First-principles data

formula  space group  method  computed bandgap energy [eV]
ordered Hg0.25Cd0.75O  Pmn21, No. 31  HSE06  0.60
CaPd5Te2  I4/mmm  PBEsol  0.00